Calculated properties

## clean Mo(110) surface, reaction [C6H17N2Si]* + Mo(MeCp)(CO)2(NO) → [C6H17N2Si]Mo(MeCp)(CO)(NO)* + CO (Mo(MeCp)(CO)2(NO) = dicarbonyl(methylcyclopentadienyl)(nitrosyl)molybdenum) at a full inhibitor layer of bis(dimethylamino)dimethylsilane (bound by SiMe2(NMe2)2 → SiC6H17N2* + ½ H2; 2.0 per nm²), in-plane cell area 1.54 nm²
optB88-vdW//r2SCAN+rVV10 results
remark: not checked against measurements
reaction energy from the separated reactants to the adsorbed products: 0.83 eV

## step in which adsorbed (CH₃)₂NNH₂ and adsorbed O react to give adsorbed CH₃N(CH₂)NH₂ and adsorbed OH on Ru(0001)
r2SCAN+rVV10//rev-vdW-DF2 results
remark: not checked against measurements
energy of reaction with all species adsorbed separately: 0.23 eV